formula, case, functional, remark, result
Si-O bond breaking by H3PO4 in the water-solvated Si(OSiH3)2(CH3)-OSiH3 cluster model of a low-permittivity organosilicate, "3 extra explicit H2O, [etchant] = 1 M, associative pathway", r2SCAN-D4/SMD//B3LYP-D4, this method missed its lab check; the change with temperature is unreliable, log10 of the pseudo-first-order Eyring rate constant per bond in s⁻¹ at 80 °C and 1 mol/L etchant -1.5; log10 of the pseudo-first-order Eyring rate constant per bond in s⁻¹ at 160 °C and 1 mol/L etchant -1.0
"aqueous cleavage of the Si-O bond of C6H18O3Si3 (SMILES C[Si]1(C)O[Si](C)(C)[O:2][Si:1](C)(C)O1, between its mapped atoms) by OH⁻", "3 extra explicit H2O, [etchant] = 1 M, associative pathway", r2SCAN-D4/SMD//B3LYP-D4, this method missed its lab check; the change with temperature is unreliable, log10 of the pseudo-first-order Eyring rate constant per bond in s⁻¹ at 80 °C and 1 mol/L etchant 1.2
silicon nitride wet-etch step in which aqueous HF with acetic acid breaks the Si-N bond of the model cluster Si(NHSiH3)3-NH2, "3 extra explicit H2O, [preassociated etchant] = 1 M, associative mechanism", LC-ωPBE-D3(BJ)/SMD//B3LYP-D4, this method missed its lab check; the change with temperature is unreliable; ωB97M-V's Si-N barriers are far below those from measured etch rates, decadic logarithm of the Eyring–Polanyi rate per bond in s⁻¹ at 80 °C with the pre-formed etchant complex at 1 mol dm⁻³ 8.8
aqueous oxidation of the Si-H bond of SiH(SiH3)2-H (a cluster model of silicon) by H2O2 with HCl, "3 extra explicit H2O, preassociated etchant at 1 mol/L, concerted oxidation", DLPNO-CCSD(T)/CBS//B3LYP-D4 plus ωB97M-V/SMD solvation, this method missed its lab check; the change with temperature is unreliable, decadic logarithm of the Eyring–Polanyi rate per bond in s⁻¹ at 80 °C with the pre-formed etchant complex at 1 mol dm⁻³ -7.3
oxidation of the Si-H bond in the SiGe cluster model Si(GeH3)2F-H by aqueous peracetic acid, "1 M etchant, +3 explicit H2O, multi-step oxidation", r2SCAN-D4/SMD//B3LYP-D4, this method missed its lab check; the change with temperature is unreliable, log10 of the pseudo-first-order Eyring rate constant per bond in s⁻¹ at 80 °C and 1 mol/L etchant 4.6
aqueous cleavage of the Si-H bond of Si(SiH3)3-H (a cluster model of silicon) by HF with HCl, "with 3 extra waters treated explicitly, 1 mol L⁻¹ preassembled etchant, direct pathway involving no adduct", DLPNO-CCSD(T)/CBS//B3LYP-D4 plus ωB97M-V/SMD solvation, this method missed its lab check; the change with temperature is unreliable, decadic logarithm of the Eyring–Polanyi rate per bond in s⁻¹ at 80 °C with the pre-formed etchant complex at 1 mol dm⁻³ -3.5
Si–N bond cleavage by F⁻ in the silicon nitride cluster model Si(NH2)2(OH)-N(SiH3)2 in aqueous solution, "3 extra explicit H2O, [etchant] = 1 M, associative pathway", LC-ωPBE-D3(BJ)/SMD//B3LYP-D4, this method missed its lab check; the change with temperature is unreliable; ωB97M-V's Si-N barriers are far below those from measured etch rates, log10 of the pseudo-first-order Eyring rate constant per bond in s⁻¹ at 80 °C and 1 mol/L etchant -3.6
the aqueous cleavage of the Si-O bond of Si(OSiH3)F2-OSiH3 (a cluster model of SiO2) by F⁻, "3 further explicit waters, etchant at 1 mol/L, associative path", r2SCAN-D4/SMD//B3LYP-D4, this method missed its lab check; the change with temperature is unreliable, log10 of the pseudo-first-order Eyring rate constant per bond in s⁻¹ at 80 °C and 1 mol/L etchant 6.1
Ge-Si bond oxidation in an aqueous medium with HO2⁻ as the oxidant (SiGe represented by a GeH2(SiH3)-SiH3 cluster), "1 M etchant, +6 explicit H2O, multi-step oxidation", ωB97M-V/C-PCM//B3LYP-D4, this method missed its lab check; the change with temperature is unreliable; ωB97M-V's barriers for Ge and SiGe are far above those from measured etch rates, log10 of the pseudo-first-order Eyring rate constant per bond in s⁻¹ at 80 °C and 1 mol/L etchant 4.7
Si-C bond-breaking step in wet etching of low-k OSG (modeled by the Si(CH3)2(OH)-CH3 cluster) by aqueous F⁻, "extra explicit H2O: 3, etchant: 1 mol/L, pathway: direct, no adduct", ωB97M-V/C-PCM//B3LYP-D4, this method missed its lab check; the change with temperature is unreliable, log10 of the pseudo-first-order Eyring rate constant per bond in s⁻¹ at 80 °C and 1 mol/L etchant -13.3
the aqueous cleavage of the Si-O bond of Si(OH)3-OSn(OH)3 (a cluster model of a silicate of Sn) by HF2⁻, "3 further explicit waters, etchant at 1 mol/L, associative path", PBE0-D3(BJ)/SMD//B3LYP-D4, "this method missed its lab check; the change with temperature is unreliable; the metal has fewer neighbors than in many solids, so may react far more easily than its film; the metal may hold too few waters; forms with a further bridge, which can be much lower, were left out", log10 of the pseudo-first-order Eyring rate constant per bond in s⁻¹ at 80 °C and 1 mol/L etchant 5.4
the aqueous cleavage of the Si-O bond of Si(CH=CH2)(OH)2-OSiH3 (a cluster model of a low-k film or a silane's monolayer) by OH⁻, "3 further explicit waters, etchant at 1 mol/L, associative path", LC-ωPBE-D3(BJ)/SMD//B3LYP-D4, this method missed its lab check; the change with temperature is unreliable, log10 of the pseudo-first-order Eyring rate constant per bond in s⁻¹ at 80 °C and 1 mol/L etchant 3.4
Si–H oxidation in Si(GeH3)(SiH3)2–H (SiGe model cluster) by HO2⁻(aq), "1 M etchant, +3 explicit H2O, multi-step oxidation", LC-ωPBE-D3(BJ)/SMD//B3LYP-D4, this method missed its lab check; the change with temperature is unreliable, log10 of the pseudo-first-order Eyring rate constant per bond in s⁻¹ at 80 °C and 1 mol/L etchant -6.4
Ge-Si bond oxidation in an aqueous medium with HO2⁻ as the oxidant (SiGe represented by a GeH3-SiH3 cluster), "1 M etchant, +3 explicit H2O, multi-step oxidation", r2SCAN-D4/SMD//B3LYP-D4, this method missed its lab check; the change with temperature is unreliable; ωB97M-V's barriers for Ge and SiGe are far above those from measured etch rates, log10 of the pseudo-first-order Eyring rate constant per bond in s⁻¹ at 80 °C and 1 mol/L etchant 7.0
aqueous cleavage of the B-O bond of B(OH)2-OH by H2O2 (keeping its O-O bond), "3 extra explicit H2O, [etchant] = 1 M, associative pathway", PBE0-D3(BJ)/SMD//B3LYP-D4, this method missed its lab check; the change with temperature is unreliable, log10 of the pseudo-first-order Eyring rate constant per bond in s⁻¹ at 80 °C and 1 mol/L etchant 2.9
"aqueous Si–N cleavage in a silicon nitride cluster model (ring Si(OH)2NH(SiH2NH), site Si(OH)2-NH, etching species HF2⁻)", "3 extra explicit H2O, [etchant] = 1 M, associative pathway", ωB97M-V/C-PCM//B3LYP-D4, this method missed its lab check; the change with temperature is unreliable; ωB97M-V's Si-N barriers are far below those from measured etch rates, log10 of the pseudo-first-order Eyring rate constant per bond in s⁻¹ at 80 °C and 1 mol/L etchant 3.8
the aqueous cleavage of the Si-C bond of Si(OH)3-CH2CH2SiH3 (a cluster model of SiC or SiCO) by HF2⁻, "3 further explicit waters, etchant at 1 mol/L, direct path with no adduct", ωB97M-V/C-PCM//B3LYP-D4, this method missed its lab check; the change with temperature is unreliable, log10 of the pseudo-first-order Eyring rate constant per bond in s⁻¹ at 80 °C and 1 mol/L etchant -13.2
aqueous-phase scission of the silicon–nitrogen bond in Si(CH2SiH3)(OH)2-NHSiH3 (a molecular model for SiCN) by the OH⁻ ion, "3 extra explicit H2O, [etchant] = 1 M, associative pathway", LC-ωPBE-D3(BJ)/SMD//B3LYP-D4, this method missed its lab check; the change with temperature is unreliable; ωB97M-V's Si-N barriers are far below those from measured etch rates, log10 of the pseudo-first-order Eyring rate constant per bond in s⁻¹ at 80 °C and 1 mol/L etchant 1.0
"aqueous-phase rupture of the Si–O linkage in Si(OH)3-OSiH3, a cluster mimicking SiO2, by OH⁻ in the presence of N(CH3)4⁺", "3 extra explicit H2O, [preassociated etchant] = 1 M, associative mechanism", ωB97M-V/C-PCM//B3LYP-D4, this method missed its lab check; the change with temperature is unreliable, decadic logarithm of the Eyring–Polanyi rate per bond in s⁻¹ at 80 °C with the pre-formed etchant complex at 1 mol dm⁻³ 5.1
rupture of the Si–N linkage upon OH⁻ attack on Si(OH)3–N(SiH3)2 (a molecular model of silicon nitride) in aqueous media, "3 extra explicit H2O, [etchant] = 1 M, associative pathway", ωB97M-V/C-PCM//B3LYP-D4, this method missed its lab check; the change with temperature is unreliable; ωB97M-V's Si-N barriers are far below those from measured etch rates, log10 of the pseudo-first-order Eyring rate constant per bond in s⁻¹ at 80 °C and 1 mol/L etchant 2.9
reaction of H3O⁺(aq) with the SiGe model cluster Si(GeH3)(OH)2-GeH3 that hydrolyzes the Si–Ge bond, "extra explicit H2O: 3, etchant: 1 mol/L, pathway: direct, no adduct", r2SCAN-D4/SMD//B3LYP-D4, "this method missed its lab check; the change with temperature is unreliable; probably too high, as the hydronium must stay beside the bond; ωB97M-V's barriers for Ge and SiGe are far above those from measured etch rates", log10 of the pseudo-first-order Eyring rate constant per bond in s⁻¹ at 80 °C and 1 mol/L etchant -6.3; log10 of the pseudo-first-order Eyring rate constant per bond in s⁻¹ at 160 °C and 1 mol/L etchant -4.9
aqueous cleavage of the As-O bond of As(OH)2-OAs(OH)2 (a cluster model of the native oxide of a III-V compound of As) by acid hydrolysis with H3O⁺, "3 extra explicit H2O, [etchant] = 1 M, associative pathway", r2SCAN-D4/SMD//B3LYP-D4, "this method missed its lab check; the change with temperature is unreliable; probably too high, as the hydronium must stay beside the bond", log10 of the pseudo-first-order Eyring rate constant per bond in s⁻¹ at 80 °C and 1 mol/L etchant 2.7; log10 of the pseudo-first-order Eyring rate constant per bond in s⁻¹ at 160 °C and 1 mol/L etchant 2.9
the aqueous oxidation of the Ge-Si bond of Ge(SiH3)3-SiH3 (a cluster model of SiGe) by H2O2, "3 further explicit waters, etchant at 1 mol/L, one-step oxidation", r2SCAN-D4/SMD//B3LYP-D4, this method missed its lab check; the change with temperature is unreliable; ωB97M-V's barriers for Ge and SiGe are far above those from measured etch rates, log10 of the pseudo-first-order Eyring rate constant per bond in s⁻¹ at 80 °C and 1 mol/L etchant -2.6
aqueous cleavage of the Si-N bond of Si(NH2)2-NH in the ring Si(NH2)2NH(SiH2NH) (a cluster model of silicon nitride) by HF with H3O⁺, "3 extra explicit H2O, [preassociated etchant] = 1 M, associative mechanism", ωB97M-V/C-PCM//B3LYP-D4, this method missed its lab check; the change with temperature is unreliable; ωB97M-V's Si-N barriers are far below those from measured etch rates, decadic logarithm of the Eyring–Polanyi rate per bond in s⁻¹ at 80 °C with the pre-formed etchant complex at 1 mol dm⁻³ 10.1